Simulation summary

When zirconium tin phosphide (Zr$_{5}$Sn$_{3}$P) (P6$_{3}$/mcm, #193) is calculated with DFT (r2SCAN), the rms displacement at 298 K (Zr, c) is 0.072 Å, the rms displacement at 298 K (Zr, perpendicular to c) is 0.068 Å, the rms displacement at 298 K (Sn, c) is 0.081 Å, the rms displacement at 298 K (Sn, perpendicular to c) is 0.066 Å, the rms displacement at 298 K (P, c) is 0.072 Å and the rms displacement at 298 K (P, perpendicular to c) is 0.074 Å. When SnGe$_{4}$O$_{9}$ (C2, #5) is calculated with DFT (r2SCAN), the volume is 12.8 Å³ per atom. We ran DFT (r2SCAN) on intermetallic TaW$_{7}$ (Im$\bar{3}$m, #229) and found that its rms displacement along one axis at 298 K (Ta) is 0.045 Å and its rms displacement along one axis at 298 K (W) is 0.046 Å. We ran DFT (r2SCAN) on barium antimonide (BaSb) (P$\bar{6}$m2, #187) and found that its refractive indices for light polarised (across c) is 2.554 and its refractive indices for light polarised (along c) is 4.166. We ran DFT (r2SCAN) on titanium tantalum nitride (Ti$_{3}$TaN$_{4}$) (Pm$\bar{3}$m, #221) (temp. 300 K) and found that its frequency below which heat is carried (50%) is 98 cm-1 and its frequency below which heat is carried (90%) is 236 cm-1. We ran r2SCAN + spin-orbit coupling on ThGa2 (I41/amd) (remark: The undoped crystal's own electrons and holes change the coefficient by 10 μV/K or more up to 10²⁰ per cm³ at 300 K, up to 10²⁰ at 600 K and up to 10²¹ at 900 K, and the second set's often at heavier doping and lower temperature too. Those values hang on the overlap, and on giving electrons and holes the same relaxation time. r2SCAN can close a real gap. HSE06 gives these bands no gap) and found that its undoped Seebeck coefficient (a, 300 K) is -4 μV/K, its undoped Seebeck coefficient (a, 600 K) is 1 μV/K, its undoped Seebeck coefficient (a, 900 K) is 4 μV/K, its undoped Seebeck coefficient (c, 300 K) is 7 μV/K, its undoped Seebeck coefficient (c, 600 K) is 17 μV/K and its undoped Seebeck coefficient (c, 900 K) is 16 μV/K. We ran DFT (r2SCAN) on barium strontium bismuth oxide (BaSrBi$_{2}$O$_{6}$) (P2$_{1}$, #4) (temp. 300 K) and found that its lattice thermal conductivity (a) is 1.6 W/(m K), its lattice thermal conductivity (b) is 1.6 W/(m K) and its lattice thermal conductivity (c) is 1.4 W/(m K). We ran DFT (r2SCAN) on AgOF (P$\bar{1}$, #2) and found that its formation energy is -0.73 eV per atom.